Calculated properties

Compound & Space group & System & Method & Remark & Result \\
\hline
orthorhombic Ni$_2$NbZrSi$_4$ & Pmmm & - & WC & - & density of electronic states g(E) within roughly 0.2 eV on either side of the Fermi level 0.879 states/eV per atom \\
orthorhombic SnZnMgSe$_4$ & Ama2 & - & PET-OMAD-S+D3(BJ) (machine-learned potential) & - & volume per atom 25 A^3/atom \\
MnFeNi & P3m1 & - & DFT-r2SCAN & doubtful: it includes the strain energy of another functional's geometry & E$_f$ 0.4 eV per atom \\
rhombohedral Ni$_4$CoSi$_{10}$ & R-3m & -2.25% uniaxial strain along [0001] & DFT-PBEsol & - & density of electronic states g(E) within roughly 0.4 eV on either side of the Fermi level 0.229 states/eV per atom; strain energy 5.559 meV per atom; uniaxial stress (tension positive) -6.206 GPa \\
cubic HgBa & Pm-3m & - & PET-OMAD-S (machine-learned potential) & - & volume per atom 34 A^3/atom \\
tetragonal PtFe$_2$Ru & P4/mmm & +1.6% uniaxial strain along [110] & PET-OMat-S (machine-learned potential) & - & volume per atom 13 A^3/atom \\
Hf2ZrNb3N6 & P3m1 & - & MACE-MPA-0 (machine-learned potential) & - & elastic modulus C$_{44}$ 149.4 GPa; Poisson's ratio (Hill) 0.342; longitudinal wave velocity of the polycrystalline aggregate 6.525 km s⁻¹; polycrystalline transverse sound velocity 3.201 km s⁻¹; θ$_D$ from the mean sound velocity 475.4 K \\
Si5Ge3 & P-43m & at 0.5 GPa & PBE+D2 & - & lowest q = 0 optical phonon frequency ν$_{opt}$ (minus sign if imaginary) 91.88 1/cm \\
BaSnHf2O6 & Pmm2 & - & SevenNet-0 (machine-learned potential) & - & volume per atom 15 A^3/atom \\
tetragonal ordered PbHf$_{0.5}$Ti$_{0.5}$O$_3$ & P4mm & - & PW91 & - & computed smallest valence-to-conduction band gap at the same k-point 2.156 eV \\
trigonal Al$_{10}$MnTa & P312 & - & DFT-PBEsol & - & computed band-gap energy 0.0 eV \\
trigonal ordered Cd$_{0.5}$Hg$_{0.5}$S & P3m1 & -0.75% biaxial strain in the (0001) plane & DFT-PBEsol & - & volume per atom 25 A^3/atom \\